Calculated properties

Crystal & Symmetry & System & Method & Result \\
\hline
orthorhombic CsZnP & Cmcm & - & HSE06 & formation energy -0.41 eV per atom \\
monoclinic AlRh$_3$Ir$_8$V$_{12}$O$_{48}$ & C2/m & - & r2SCAN+U & formation energy -1.80 eV per atom \\
rhombohedral Mo$_3$Te$_3$I & R$\bar{3}$ & - & r²SCAN & bulk modulus 37 GPa \\
BaLa2O4 & Pnma & - & r²SCAN & calculated least direct gap 3.69 eV \\
Sc8Co7Rh & Pm-3m & - & LDA & magnetic moment 0.00 μB per atom \\
La3Ti2Ge2Si2N11 & Pba2 & - & r²SCAN & density 5.14 g/cm³; energy above competing phases 9 meV/atom; cohesive energy 5.85 eV/atom \\
hexagonal HfNiGa & P$\bar{6}$2m & - & r²SCAN & bulk modulus 163 GPa \\
monoclinic TaWNi$_2$B$_2$ & P2$_1$/m & - & r²SCAN & volume 10.5 Å³ per atom \\
LiAsP2S6 & R3 & - & r²SCAN & bulk modulus 19 GPa \\
orthorhombic Ca$_2$HfO$_4$ & Pbam & - & r²SCAN & formation energy -3.53 eV per atom \\
rhombohedral Ga$_3$Ir$_4$As$_3$Se$_6$ & R3 & spin-unpolarized & r2SCAN+rVV10 & volume 19.9 Å³ per atom \\
trigonal Pd$_5$Zn$_5$Sb & P3m1 & - & r2SCAN+rVV10 & magnetic moment 0.00 μB per atom \\